DFT results

Calculations on luzonite-type In₃GaAs₄ (P4̄3m, No. 215) with PET-OMAD-S (machine-learned potential) (remark: without LO-TO splitting) yield a highest phonon wavenumber at q = 0 (without LO–TO splitting) of 225 cm-1.